Simulation summary

Au4Cu3 (100) in #139, 4.4 Å film by DFT-r2SCAN -> mean nearest-neighbor separation 2.525 Å, slab thickness between the outermost nuclei 3.162 Å, shortest interatomic distance d_min 2.320 Å
Hf5VAg4 in #65 by DFT-r2SCAN -> volume 19.3 A^3/atom
Au2AgIn in #119 by DFT-PBEsol -> elastic modulus C13 111.2 GPa, elastic modulus C33 150.0 GPa, elastic modulus C44 33.86 GPa, polycrystalline Poisson's ratio ν (Hill average) 0.403, isotropic aggregate V_P 3.374 km s⁻¹, polycrystalline transverse sound velocity 1.359 km s⁻¹
Ga3Al2N2P3 (010) in #8, 5.3 Å film by HISS -> E_vac − E_VBM 6.09 eV
Cs4RuO4 (010) in #12, 9.9 Å film by DFT-HSE06 -> electron affinity χ 2.10 eV
Nb2Ru (10-10) in #164, 7.8 Å film by DFT-r2SCAN -> surface formation energy 2.74 J m⁻²
CaLa4N4 in #87 by AM05 -> mean density of states in a window of roughly ±0.2 eV centred on E_F 0.569 states/eV per atom
LaScC in Pmmn, (010) surface, 4.6 Å film by DFT-r2SCAN -> surface formation energy 0.94 J m⁻²
CsTlCu2Cl4 (100) in #23, 18.4 Å film by SG4 -> calculated direct band gap 2.566 eV
VCrPd6 in #123, Ag atom occupying a Pd lattice site (next to 4 Cr and 8 Pd), 1 in 24 by DFT-HSE06 -> mean density of states in a window of roughly ±0.4 eV centred on E_F 0.468 states/eV per atom, near-E_F spin polarization 27.71 %, net spin magnetic moment per cell 19.66 μ_B, maximum site-projected spin moment 3.627 μ_B
pyrite-type RuS2 by DFT-r2SCAN -> lattice parameter along the a axis 5.630 Å; vs observed: a = 5.6 Å (pyrite, 298 K, X-ray diffraction)
CdZn2Se3 (10-10) in #157, 12.2 Å film by HSE12s+SOC -> calculated electronic band gap 2.51 eV